Calculated properties

* monoclinic Bi4LaK5Te10 [C2/m, no. 12]: r²SCAN+rVV10 mean atomic volume 36.8 Å^3/atom
* (11-20)-oriented trigonal GaNi2ReTi2 surface [P-3m1, no. 164]: learned potential, on a structure that it relaxed and DFT didn't E_ads of CO (MLIP energy and geometry, no DFT relaxation) -1.82 eV
* LuCuO2 [R-3m]: r²SCAN DOS effective mass of electrons mde 0.71 mₑ, hole DOS mass 14.41 mₑ, ⟨mh*⟩ (r²SCAN) 2.65 mₑ, minimum energy separation to the next conduction band for states near the CBM 2.87 eV, smallest principal value of the conduction-band effective mass tensor 0.48 mₑ, heaviest principal electron mass 0.91 mₑ
* monoclinic PdK2Si5S12 [C2/m, no. 12]: HSE computed direct gap Eg^dir 2.62 eV
* hexagonal Pd2RhCa3Sr3 [P-62m, no. 189]: BEEF-vdW net magnetic moment μ 0.00 Bohr magnetons per atom
* Ca7PtGa16Se16S16 [P2]: r²SCANh computed band-gap energy 2.70 eV
* monoclinic CdSc4HfAs6O24 [Cm, no. 8]: r²SCAN mean atomic volume 11.8 Å^3/atom
* monoclinic CaSi2S5 [C2/m, no. 12]: r²SCAN bulk modulus K 15 GPa
* orthorhombic Al2Te2Se [C2221, no. 20]: r²SCAN+rVV10 net magnetic moment μ 0.00 Bohr magnetons per atom
* Rh5Bi8 [P-1], (100) surface: r²SCAN r2SCAN molecular adsorption energy of CH4 -0.34 eV
* (210)-oriented orthorhombic SrLiAs surface [Pnma, no. 62]: r²SCAN (remark: on (210), N next to Li and Sr, H to As) final-state energy for NH3 dissociation onto adjacent sites (r2SCAN) -1.08 eV
* (20-1)-oriented monoclinic Hf3GaGd2N3 surface [C2/m, no. 12]: r²SCAN γ_surf 1.86 J m-2
* orthorhombic SnRhLi [Cmcm, no. 63]: GGA-PBEsol ρ_calc 7.44 g/cm3, formation energy with respect to competing phases 54 meV/atom, density of states at the Fermi energy 0.35 per eV per atom
* orthorhombic InTa3B3 [Cmcm, no. 63]: r²SCAN ΔEf -0.63 eV atom⁻¹
* (001)-oriented tetragonal AgY2LiTe4 surface [P-4, no. 81]: r²SCAN+rVV10 ionization potential (IP) 5.25 eV
* monoclinic Nd5NSe4 [C2/m, no. 12]: r²SCAN ΔEf -1.98 eV atom⁻¹
* tetragonal W11Na4Si18 [P4/nmm, no. 129]: HSE computed band-gap energy 0.00 eV
* tetragonal Ni5Sc4Si [P4/m, no. 83]: r²SCAN net magnetic moment μ 0.00 Bohr magnetons per atom
* Ca7AgCu6O12Cl4 [Amm2]: r²SCAN+rVV10 highest magnetic moment on any atom 0.37 μ_B, volume magnetization μ0M 0.00 T, magnitude of the spin polarisation P at the Fermi energy 1 %
* (100)-oriented monoclinic PtTa2Se7 surface [C2/m, no. 12]: r²SCAN+rVV10 work function Φ 5.22 eV
* (010)-oriented orthorhombic ZnBeAsI surface [Pna21, no. 33]: band alignment (HSE06, as a correction to r²SCAN+rVV10) (remark: about 0.3 eV more on a face of like energy; a learned potential puts a cut that couldn't be used 0.06 J/m² lower) band-edge margin for hydrogen production at pH 7 with the HSE06 hybrid functional 1.01 eV
* PaPt3 [P63/mmc], (10-10) surface: r²SCAN γ_surf 1.61 J m-2
* Ti3CO [P3112]: r²SCAN bulk modulus K 187 GPa
* rhombohedral LiNaSiB3 [R-3m, no. 166]: a learned potential, on slabs that it relaxed and DFT didn't area-weighted surface energy of the Wulff shape (MLIP-relaxed slabs, no DFT relaxation) 0.69 J m-2, area fraction of the dominant facet family in the Wulff shape (MLIP-relaxed slabs, no DFT relaxation) 67 %, flatness of the Wulff construction from slabs optimized with a machine-learned interatomic potential and not with DFT 4, elongation of the Wulff construction from slabs optimized with a machine learning interatomic potential but not with DFT 1, sphericity of the equilibrium crystal shape from slabs relaxed with a machine-learning potential rather than DFT 0.67